Simulation summary

## clean monoclinic HfO2(001) surface, surface Hf atom (bonded to 6 O, and to Co of the adsorbate; 1.1 Å below the adsorbate-free surface's top heavy atom) beside intact adsorbed CoCp(CO)2, coverage 0.95 × 10¹⁴ cm⁻²
HSE06 ΔSCF on r²SCAN+rVV10 geometries results
remark: its lab check passed, but had no case like this; the surface is metastable, as it has a lower form; its calibration, in a metal, may not carry over; a bond of the surface opens; less sure, as electrons probably drifted into a level that the hole pulls down; less sure for a transition metal in a compound
binding energy Eb of the hafnium 4f7/2 level with respect to the vacuum level of the surface without adsorbates (calibrated to one measured line): 21.78 eV